LAK on r²SCAN geometries gives an O atom (bonded to 3 In and 1 Zn; 3.63 Å from the defect) at an O vacancy (charge 0; the missing O was bonded to 2 Ga and 1 Zn; nearest metals Zn at 1.5 Å, Ga at 1.5 Å, Ga at 2.6 Å, In at 3.3 Å and In at 3.8 Å) in underdense amorphous InGaZnO4 of density 5.24 g/cm³ (remark: such values missed their lab check; a learned potential made the glass; includes a lasting rearrangement of the glass) a ¹⁷O C_Q of 3.45 MHz.